Calculated properties

Crystal & Space group & System & Theory & Remark & Result \\
\hline
bixbyite indium sesquioxide & - & substitutional Be on the In site, 24d site, 6-fold O coordination, mean distance 2.19 Å & HSE06 & - & nearest-neighbour Be–O distance, charge state +3 1.60 Å; Be displacement from the ideal lattice site, charge state +3 0.89 Å; nearest-neighbour Be–O distance, charge state +2 1.65 Å; Be displacement from the ideal lattice site, charge state +2 0.70 Å; nearest-neighbour Be–O distance, charge state +1 1.65 Å; Be displacement from the ideal lattice site, charge state +1 0.59 Å \\
monoclinic ZrO2 & P21/c & Be on Zr's site & r2SCAN & this charge state isn't settled & nearest-neighbour Be–O distance, charge state +2 1.66 Å; Be displacement from the ideal lattice site, charge state +2 0.84 Å; nearest-neighbour Be–O distance, charge state +1 1.62 Å; Be displacement from the ideal lattice site, charge state +1 0.97 Å \\